Simulation summary

formula & case & functional & bond length of the newly formed Cl–Al bond in the product state [Å] \\
\hline
α-AlF3(01-12) with one added AlF3 unit & ligand transfer F* + SOCl2 → Cl* + SOFCl, which hands Cl to the added Al atom (originally bonded to 5 F), 1.92 nm² cell & r2SCAN+rVV10 & 2.34 \\